Simulation summary

| crystal | space group | functional | result |
|---|---|---|---|
| Zr2Sb | I4/mmm | SCAN | density of states within about 0.4 eV of the Fermi level 0.657 states/eV per atom |
| Cr<sub>2</sub>S<sub>6</sub>V | P-31m, no. 162 | r2SCAN+SOC | density of states within about 0.4 eV of the Fermi level 0.467 states/eV per atom; largest spin moment on one atom 2.745 μB; largest orbital moment on one atom, in size 0.029 μB |